{"compound": "tantalum niobium silicide (Ta2NbSi6)", "space_group": "C222, No. 21", "system": "biaxial ε_∥ = +2%, (001) plane", "method": "PET-OMat-S (machine-learned potential)", "energy relative to the unstrained structure [meV/atom]": 12.32, "average in-plane normal stress (+ tensile, − compressive) [GPa]": 6.421}